Calculated properties

Task: estimate the r2SCAN+rVV10 result for barium gadolinium aluminum selenide (Ba$_{2}$GdAlSe$_{5}$) [P$\bar{1}$, No. 2].
Answer: net magnetic moment μ 0.00 μB/atom

Q: What does r2SCAN+U give for calcium cobalt fluoride (CaCoF$_{6}$) [R$\bar{3}$, No. 148]?
A: The net magnetic moment μ is 0.12 μB/atom.

Task: estimate the r2SCAN+U result for Rb2GaNpBr6 [P21/c].
Answer: net magnetic moment μ 0.40 μB/atom

Task: estimate the r2SCAN+rVV10 result for Cs2NaPuBr6 [Fm-3m, No. 225].
Answer: net magnetic moment μ 0.00 μB/atom

Task: estimate the DFT (r2SCAN) result for LiSc3Pa3S8 [R-3m].
Answer: net magnetic moment μ 0.25 μB/atom

Q: What does DFT (r2SCAN) give for Na2PaNpN4 [P2/m]?
A: The net magnetic moment μ is 0.00 μB/atom.

Q: What does DFT (r2SCAN) give for Eu3B2S6 [C2/c]?
A: The net magnetic moment μ is 1.91 μB/atom.

Task: estimate the DFT (r2SCAN) result for MnCo2ZnC [P4/mmm].
Answer: net magnetic moment μ 1.14 μB/atom

Task: estimate the DFT (r2SCAN) result for Ba4RhIn [C2/c].
Answer: net magnetic moment μ 0.02 μB/atom

Q: What does r2SCAN+U+rVV10 give for NH$_{4}$MnBr$_{3}$ [P6$_{3}$, No. 173]?
A: The net magnetic moment μ is 0.00 μB/atom.

Q: What does r2SCAN+U give for calcium uranium oxide (Ca$_{2}$U$_{2}$O$_{7}$) [P$\bar{1}$, No. 2]?
A: The net magnetic moment μ is 0.18 μB/atom.

Q: What does r2SCAN+rVV10 give for CeHBrCl [P-6m2]?
A: The net magnetic moment μ is 0.00 μB/atom.

Task: estimate the r2SCAN+rVV10 result for Pu2BrCl4 [R-3m].
Answer: net magnetic moment μ 1.57 μB/atom

Task: estimate the r2SCAN+U result for Zn$_{2}$MnSbO$_{6}$ [P1, No. 1].
Answer: net magnetic moment μ 0.00 μB/atom

Task: estimate the r2SCAN+rVV10 result for RaFe2Se3 [Pm].
Answer: net magnetic moment μ 0.00 μB/atom

Q: What does r2SCAN+rVV10 give for lithium palladium chloride (LiPdCl$_{4}$) [P$\bar{1}$, No. 2]?
A: The net magnetic moment μ is 0.00 μB/atom.

Task: estimate the DFT (r2SCAN) result for calcium actinium plutonium oxide (CaAcPuO$_{6}$) [P$\bar{3}$1c, No. 163].
Answer: net magnetic moment μ 0.00 μB/atom

Task: estimate the DFT (r2SCAN) result for CuNiIO6 [P42nm].
Answer: net magnetic moment μ 0.00 μB/atom

Q: What does DFT (r2SCAN) give for the Ni-Au compound NiAu$_{5}$ [Amm2, No. 38]?
A: The net magnetic moment μ is 0.00 μB/atom.

Task: estimate the DFT (r2SCAN) result for perovskite rubidium copper trifluoride [I4/mcm, No. 140].
Answer: net magnetic moment μ 0.00 μB/atom

Task: estimate the r2SCAN+rVV10 result for Sr$_{6}$As$_{2}$PS [P2$_{1}$/c, No. 14].
Answer: net magnetic moment μ 0.10 μB/atom

Task: estimate the DFT (r2SCAN) result for PtAlTeO$_{6}$ [P4$_{2}$nm, No. 102].
Answer: net magnetic moment μ 0.00 μB/atom

Task: estimate the DFT (r2SCAN) result for the Hf-Zr-Co compound Hf$_{3}$ZrCo [Cmmm, No. 65].
Answer: net magnetic moment μ 0.00 μB/atom

Q: What does DFT (r2SCAN) give for iron palladium arsenide (FePd$_{5}$As) [P4/mmm, No. 123]?
A: The net magnetic moment μ is 0.00 μB/atom.

Task: estimate the DFT (r2SCAN) result for the Yb-Pd-Ga compound YbPd$_{5}$Ga$_{2}$ [I4/mmm, No. 139].
Answer: net magnetic moment μ 0.00 μB/atom

Q: What does DFT (r2SCAN) give for Sr2AgWO6 [C2/m]?
A: The net magnetic moment μ is 0.00 μB/atom.

Task: estimate the DFT (r2SCAN) result for the Ti-Nb-Co compound Ti$_{2}$NbCo [P4/mmm, No. 123].
Answer: net magnetic moment μ 0.21 μB/atom

Task: estimate the DFT (r2SCAN) result for La15GdO24 [C2].
Answer: net magnetic moment μ 0.17 μB/atom

Task: estimate the r2SCAN+rVV10 result for Tl$_{3}$PuSb$_{2}$S$_{6}$ [P$\bar{1}$, No. 2].
Answer: net magnetic moment μ 0.00 μB/atom

Task: estimate the r2SCAN+U result for bismuth manganese titanium oxide (Bi$_{2}$MnTiO$_{6}$) [R3, No. 146].
Answer: net magnetic moment μ 0.00 μB/atom

Task: estimate the DFT (r2SCAN) result for NbFe9Al2 [P4/mmm].
Answer: net magnetic moment μ 1.63 μB/atom

Q: What does DFT (r2SCAN) give for CaUSbO$_{2}$ [I4mm, No. 107]?
A: The net magnetic moment μ is 0.00 μB/atom.